Computed values

gaseous NI3, name: nitrogen triiodide / binary-encounter-Bethe (BEB) theory on G0W0 levels//ωB97X-D3(BJ) (remark: not checked against measurements) / total electron-impact ionization cross section at 10 eV: 0.395 Å² / total electron-impact ionization cross section at 12 eV: 2.45 Å² / total electron-impact ionization cross section at 15 eV: 5.77 Å² / total electron-impact ionization cross section at 20 eV: 10.3 Å² / total electron-impact ionization cross section at 30 eV: 15.5 Å² / total electron-impact ionization cross section at 50 eV: 18.4 Å²
gaseous RhF(CO)3, name: tricarbonylfluororhodium / binary-encounter-Bethe (BEB) theory on G0W0 levels//ωB97X-D3(BJ) (remark: not checked against measurements) / total electron-impact ionization cross section at 10 eV: 0.104 Å² / total electron-impact ionization cross section at 12 eV: 0.671 Å² / total electron-impact ionization cross section at 15 eV: 1.88 Å² / total electron-impact ionization cross section at 20 eV: 4.45 Å² / total electron-impact ionization cross section at 30 eV: 9.25 Å² / total electron-impact ionization cross section at 50 eV: 13.8 Å²
gaseous InI, name: indium monoiodide / binary-encounter-Bethe (BEB) theory on G0W0 levels//ωB97X-D3(BJ) (remark: not checked against measurements) / total electron-impact ionization cross section at 10 eV: 0.608 Å² / total electron-impact ionization cross section at 12 eV: 2.09 Å² / total electron-impact ionization cross section at 15 eV: 4.18 Å² / total electron-impact ionization cross section at 20 eV: 6.61 Å² / total electron-impact ionization cross section at 30 eV: 9.23 Å² / total electron-impact ionization cross section at 50 eV: 10.7 Å²
gaseous WCl4Br, name: bromotetrachlorotungsten / binary-encounter-Bethe (BEB) theory on G0W0 levels//ωB97X-D3(BJ) (remark: not checked against measurements) / total electron-impact ionization cross section at 10 eV: 0.102 Å² / total electron-impact ionization cross section at 12 eV: 0.669 Å² / total electron-impact ionization cross section at 15 eV: 3.63 Å² / total electron-impact ionization cross section at 20 eV: 9.49 Å² / total electron-impact ionization cross section at 30 eV: 16.7 Å² / total electron-impact ionization cross section at 50 eV: 22.0 Å²
gaseous SbMe2Ph, name: dimethyl(phenyl)antimony / binary-encounter-Bethe (BEB) theory on G0W0 levels//ωB97X-D3(BJ) (remark: not checked against measurements) / total electron-impact ionization cross section at 10 eV: 0.681 Å² / total electron-impact ionization cross section at 12 eV: 2.26 Å² / total electron-impact ionization cross section at 15 eV: 5.31 Å² / total electron-impact ionization cross section at 20 eV: 11.2 Å² / total electron-impact ionization cross section at 30 eV: 19.2 Å² / total electron-impact ionization cross section at 50 eV: 25.1 Å²
gaseous Ru(allyl)Br(CO)3, name: (allyl)bromotricarbonylruthenium / binary-encounter-Bethe (BEB) theory on G0W0 levels//ωB97X-D3(BJ) (remark: not checked against measurements) / total electron-impact ionization cross section at 10 eV: 0.439 Å² / total electron-impact ionization cross section at 12 eV: 2.14 Å² / total electron-impact ionization cross section at 15 eV: 4.98 Å² / total electron-impact ionization cross section at 20 eV: 10.3 Å² / total electron-impact ionization cross section at 30 eV: 18.6 Å² / total electron-impact ionization cross section at 50 eV: 25.4 Å²
gaseous ZnH(OiPr), name: hydrido(isopropoxo)zinc / binary-encounter-Bethe (BEB) theory on Hartree-Fock orbitals with an ωB97M-V threshold (remark: not checked against measurements) / total electron-impact ionization cross section at 10 eV: 0.0562 Å² / total electron-impact ionization cross section at 12 eV: 0.339 Å² / total electron-impact ionization cross section at 15 eV: 1.34 Å² / total electron-impact ionization cross section at 20 eV: 3.90 Å²
gaseous Al(iPr)3, name: triisopropylaluminium / binary-encounter-Bethe (BEB) theory on G0W0 levels//ωB97X-D3(BJ) (remark: not checked against measurements) / total electron-impact ionization cross section at 10 eV: 0.426 Å² / total electron-impact ionization cross section at 12 eV: 1.27 Å² / total electron-impact ionization cross section at 15 eV: 4.65 Å² / total electron-impact ionization cross section at 20 eV: 12.0 Å² / total electron-impact ionization cross section at 30 eV: 22.2 Å² / total electron-impact ionization cross section at 50 eV: 29.8 Å²
gaseous SeOF, name: fluorooxoselenium / binary-encounter-Bethe (BEB) theory on G0W0 levels//ωB97X-D3(BJ) (remark: not checked against measurements) / total electron-impact ionization cross section at 10 eV: 0.000310 Å² / total electron-impact ionization cross section at 12 eV: 0.112 Å² / total electron-impact ionization cross section at 15 eV: 0.505 Å² / total electron-impact ionization cross section at 20 eV: 1.63 Å² / total electron-impact ionization cross section at 30 eV: 3.53 Å² / total electron-impact ionization cross section at 50 eV: 5.38 Å²
gaseous MoCl2Br3, name: tribromodichloromolybdenum / binary-encounter-Bethe (BEB) theory on Hartree-Fock orbitals with an ωB97M-V threshold (remark: not checked against measurements; its ionization threshold is unsure) / total electron-impact ionization cross section at 10 eV: 0.0554 Å² / total electron-impact ionization cross section at 12 eV: 0.588 Å²
gaseous ScEt3, name: triethylscandium / binary-encounter-Bethe (BEB) theory on G0W0 levels//ωB97X-D3(BJ) (remark: not checked against measurements) / total electron-impact ionization cross section at 10 eV: 1.07 Å² / total electron-impact ionization cross section at 12 eV: 2.21 Å² / total electron-impact ionization cross section at 15 eV: 4.82 Å² / total electron-impact ionization cross section at 20 eV: 10.2 Å² / total electron-impact ionization cross section at 30 eV: 17.5 Å² / total electron-impact ionization cross section at 50 eV: 22.9 Å²
gaseous GeH2(OMe2), name: (dimethyl ether)dihydridogermanium / binary-encounter-Bethe (BEB) theory on G0W0 levels//ωB97X-D3(BJ) (remark: not checked against measurements) / total electron-impact ionization cross section at 10 eV: 0.670 Å² / total electron-impact ionization cross section at 12 eV: 1.59 Å² / total electron-impact ionization cross section at 15 eV: 3.10 Å² / total electron-impact ionization cross section at 20 eV: 5.89 Å² / total electron-impact ionization cross section at 30 eV: 9.78 Å² / total electron-impact ionization cross section at 50 eV: 12.5 Å²
gaseous SnMe2(CF3), name: dimethyl(trifluoromethyl)tin / binary-encounter-Bethe (BEB) theory on G0W0 levels//ωB97X-D3(BJ) (remark: not checked against measurements) / total electron-impact ionization cross section at 10 eV: 0.211 Å² / total electron-impact ionization cross section at 12 eV: 0.712 Å² / total electron-impact ionization cross section at 15 eV: 1.74 Å² / total electron-impact ionization cross section at 20 eV: 4.76 Å² / total electron-impact ionization cross section at 30 eV: 9.58 Å² / total electron-impact ionization cross section at 50 eV: 13.8 Å²
gaseous MoO2(NMe2)2, name: bis(dimethylamido)dioxomolybdenum / binary-encounter-Bethe (BEB) theory on G0W0 levels//ωB97X-D3(BJ) (remark: not checked against measurements) / total electron-impact ionization cross section at 10 eV: 0.275 Å² / total electron-impact ionization cross section at 12 eV: 1.02 Å² / total electron-impact ionization cross section at 15 eV: 3.21 Å² / total electron-impact ionization cross section at 20 eV: 8.43 Å² / total electron-impact ionization cross section at 30 eV: 16.2 Å² / total electron-impact ionization cross section at 50 eV: 22.9 Å²